Calculated properties

PBE+D3(BJ) predicts that CaK2H2Br2 in P4/mmm, #123 has a lowest optical-branch frequency at the BZ center (negative for an imaginary mode) of 39.07 1/cm.

PET-OMat-S (machine-learned potential) gives MnIn2Ba2O6 in I4/mmm, #139 a lowest optical-branch frequency at the BZ center (negative for an imaginary mode) of -198.4 1/cm.